Computed values

Calculations on orthorhombic Y₂PbSi (Amm2, orthorhombic) (in the Y₂SiGe lattice) with r²SCAN yield a mean nearest-neighbour (NN) spacing of 2.784 Å and an avg. NN distance at the Pb site (2 neighbors) of 2.712 Å.
With MACE-MPA-0 (machine-learned potential), we obtain for hexagonal CePt₂Zn₃ (P6/mmm, hexagonal) (under biaxial strain of -1% in the (0001) plane) a V/N of 18 A^3/atom.
With PBEsol, we obtain for tetragonal Zr₆WPd (I4/mmm, tetragonal) (remark: without LO-TO splitting) a maximum zone-center phonon frequency (no LO-TO splitting) of 194 1/cm.
Calculations on Sr2BiTaO6 (Fm-3m) (on the lattice of Ba2BiTaO6) with PBEsol yield a computed band gap of 2.2 eV.
Calculations on orthorhombic Pd₅Hf (Cmmm, orthorhombic) with SOGGA (remark: doubtful: it includes the strain energy of another functional's geometry) yield an E_form of -0.6 eV atom⁻¹.
Calculations on monoclinic Au₃In₃S₃Te₂Se (Cm, monoclinic) with PET-OMAD-S (machine-learned potential) yield an E_form of -0.2 eV atom⁻¹.
With Tersoff (force field), we obtain for tetragonal ordered Si₀.₁₂₅Ge₀.₈₇₅ (P4̄m2, tetragonal) (+3% uniaxial deformation along [001]) a V/N of 23 A^3/atom.
With PBEsol, we obtain for hexagonal MoNi₃ (P6₃/mmc, hexagonal) a computed band gap of 0.0 eV.
Calculations on trigonal CaCu₂Te₂ (P3̄m1, trigonal) with r²SCAN yield an E_form of -0.7 eV atom⁻¹.
Calculations on rhombohedral Lu₂NO (R3̄m, rhombohedral) with HSE06 yield a density of states N(E) averaged over approximately E_F ± 0.2 eV of 0.189 states/eV per atom and a mean Fermi speed of 9.796 10⁵ m/s.
Calculations on In6GaN7 (R3) (-1.2% uniaxial strain along [1-100]) with N12 yield a computed band gap of 0.0 eV.
Calculations on triclinic Pb₄Cd₂O₄BrCl₃ (P1, triclinic) (under biaxial strain of +1.5% in the (010) plane) with rVV10 yield a CBM effective mass of 0.50 m0.